{"formula": "C15H11N3O3", "sg": "Cc, monoclinic", "xc": "r²SCAN+rVV10", "mean Bader charge (H) [e]": 0.16}
{"formula": "magnesium niobium oxide (Mg4Nb2O9)", "sg": "P-3c1, trigonal", "case": "Nb antisite on the Mg site (NbMg), site 4d at 1/3 2/3 0.31", "xc": "r²SCAN with HSE06 band edges", "transition level above valence band (0/-1) [eV]": 4.61, "transition level below conduction band (0/-1) [eV]": 0.66, "transition level above valence band (-1/-2) [eV]": 5.22, "transition level below conduction band (-1/-2) [eV]": 0.05}
{"formula": "BaNiO2", "sg": "Cmcm", "xc": "GW (G0W0 from r²SCAN)", "calculated least direct gap [eV]": 1.99, "quasiparticle weight at valence top": 0.67, "quasiparticle weight at conduction bottom": 0.69, "calculated band gap with spin-orbit coupling [eV]": 1.99, "calculated least direct gap with spin-orbit coupling [eV]": 1.99}
{"formula": "Sr5Ir2Ga5 intermetallic", "sg": "C2/m, monoclinic", "xc": "DFT-r2SCAN", "field gradient Vzz (Ir) [×10²¹ V/m²]": 14.6, "field gradient's asymmetry (Ir)": 0.48, "quadrupole coupling size (Ir) [MHz]": 288, "highest NQR line (Ir) [MHz]": 149}
{"formula": "Fe2IrPt8 intermetallic", "sg": "C2/m, monoclinic", "case": "193Ir Mössbauer spectroscopy", "xc": "DFT-r2SCAN", "quadrupole splitting (Ir) [mm/s]": -0.34, "field gradient Vzz (Ir) [×10²¹ V/m²]": -2.17, "field gradient's asymmetry (Ir)": 0.15}
{"formula": "TiMnAl6", "sg": "P4/mmm", "xc": "r²SCAN+SOC", "magnetic anisotropy constant [MJ/m³]": -0.068, "magnetic anisotropy energy [meV per magnetic atom]": -0.051}
{"formula": "CaH4C4O6", "sg": "C2221, orthorhombic", "case": "at 300 K", "xc": "DFT-r2SCAN", "frequency below which heat is carried (90%) [cm-1]": 187}
{"formula": "Y4CAs", "sg": "C2/c, monoclinic", "xc": "r²SCAN+rVV10", "resistivity times mean free path along worst axis [×10⁻¹⁶ Ω m²]": 107}
{"formula": "lutetium hafnium oxide (Lu2Hf2O7)", "sg": "C2/m, monoclinic", "xc": "GW (G0W0 from r²SCAN)", "calculated least direct gap [eV]": 6.66, "calculated band gap with spin-orbit coupling [eV]": 6.32, "calculated least direct gap with spin-orbit coupling [eV]": 6.52}
{"formula": "LaCrB4", "sg": "Pbam", "xc": "r²SCAN+SOC", "magnetic anisotropy constant [MJ/m³]": 0.013, "magnetic anisotropy energy [meV per magnetic atom]": 0.0055}
{"formula": "FeRuRh2Ir4 intermetallic", "sg": "P4/mmm, tetragonal", "xc": "DFT-r2SCAN", "field gradient's asymmetry (Fe)": 0.56, "field gradient Vzz (Ru) [×10²¹ V/m²]": -0.98, "field gradient's asymmetry (Ru)": 0.31, "quadrupole coupling size (Ru) [MHz]": 10.8, "highest NQR line (Ru) [MHz]": 3.19}
{"formula": "potassium zinc arsenide (KZnAs)", "sg": "P63/mmc, hexagonal", "xc": "r²SCAN+rVV10 and r²SCAN", "hole polaron mass [m_e]": 0.43}
{"formula": "La3Rh2 intermetallic", "sg": "R-3, rhombohedral", "xc": "DFT-r2SCAN", "states at the Fermi level per eV per atom of its element (La 5d)": 0.71, "states at the Fermi level per eV per atom of its element (La 4f)": 0.069, "states at the Fermi level per eV per atom of its element (Rh 4d)": 0.20}
{"formula": "yttrium iridium hydride (YIrH5)", "sg": "Immm, orthorhombic", "case": "193Ir Mössbauer spectroscopy", "xc": "DFT-r2SCAN", "quadrupole splitting (Ir) [mm/s]": 5.95, "field gradient Vzz (Ir) [×10²¹ V/m²]": 38.3, "field gradient's asymmetry (Ir)": 0.20}
{"formula": "Nb2FeCo3 intermetallic", "sg": "P63/mmc, hexagonal", "xc": "r²SCAN+SOC", "magnetic anisotropy constant [MJ/m³]": 0.96, "magnetic anisotropy energy [meV per magnetic atom]": 0.12}
{"formula": "Hf3CoNi2 intermetallic", "sg": "P4/mmm, tetragonal", "xc": "r²SCAN+SOC", "orbital moments (spins along a, Ni) [μB]": 0.010}